Computed values

Imm2 Cu2GeTe3(101)/Fm-3m HfO2(111) contact
functional: r2SCAN+rVV10 with HSE06 band edges
remark: this method failed a lab check: a barrier's change between two metals on one substrate
Schottky barrier to the conduction band: 1.95 eV
Schottky barrier to the valence band: 3.48 eV

Pnnm NiSb2(010) on Pm-3m ZrRu(110)
functional: r2SCAN+rVV10
work of separation W_sep: 2.49 J/m^2
shortest interfacial contact distance: 2.66 angstrom
junction contact potential: 0.377 eV

Fm-3m Pd(100)/P4/nmm SrTiN2(001) stack
functional: r2SCAN+rVV10
shortest interfacial contact distance: 2.12 angstrom
interface dipole: 3.34 eV

P4/nmm WO3(001)/Fm-3m CdO(100) stack
functional: r2SCAN+rVV10
work of separation W_sep: 0.372 J/m^2
shortest interfacial contact distance: 2.43 angstrom
interface dipole: 1.73 eV

R-3m CuInO2(11-20)/F-43m GaAs(110) interface
functional: r2SCAN+rVV10 with HSE06 band edges
ΔE_v (film relative to the substrate): -0.882 eV
ΔE_c (film relative to the substrate): -0.501 eV

Tb on InGaP2(001)
functional: r2SCAN with HSE06 band edges
remark: this method failed a lab check: a barrier's change between two contacts on one III–V crystal; this method failed a lab check: a barrier's change between two nitrides or other such compounds on Si or Ge; 4f levels left out
Schottky barrier to the conduction band: 0.698 eV
Schottky barrier to the valence band: 1.04 eV

R-3m Bi2Te3(0001)/P63/mmc K3As(10-10) interface
functional: r2SCAN+rVV10 with HSE06 band edges
ΔE_v (film relative to the substrate): -0.665 eV
ΔE_c (film relative to the substrate): -1.13 eV

interface between Ta(110) and TiO2(110) (brookite structure)
functional: r2SCAN+rVV10 with HSE06 band edges
Schottky barrier to the conduction band: 0.267 eV

P63/mmc LiNbO2(0001)/P63/mmc BN(0001) stack
functional: r2SCAN+rVV10
work of separation W_sep: 0.414 J/m^2
shortest interfacial contact distance: 2.41 angstrom
interface dipole: 0.349 eV

P213 ZrOS(100) on Pm-3m SrTiO3(100), fit 2
functional: r2SCAN+rVV10 with HSE06 band edges
ΔE_v (film relative to the substrate): 1.80 eV
ΔE_c (film relative to the substrate): 1.95 eV

In0.0625Al0.375Ga0.5625Sb–In0.3125Ga0.6875Sb heterointerface (substrate: InAs(001))
functional: HSE06+SOC
ΔE_c (second layer relative to the first layer): -0.426 eV
ΔE_v (first layer relative to the second layer): -0.249 eV
calculated band gap of the first layer: 1.04 eV
calculated band gap of the second layer: 0.362 eV

SrPo (Fm-3m)
functional: r2SCAN
calculated E_g: 2.00 eV